Simulation summary

crystal	space group	case	theory	remark	defect formation energy [eV]
Ag2CuSnSe4	I-42m	neutral Cu-on-Ag antisite, 32-atom cell, from the pure elements	r2SCAN+SOC	doubtful: it includes the strain energy of another functional's geometry	-0.21
lead hafnium oxide	R3m	neutral Pb vacancy (V_Pb), 35-atom supercell, referenced to the pure elements	r2SCAN	-	5.21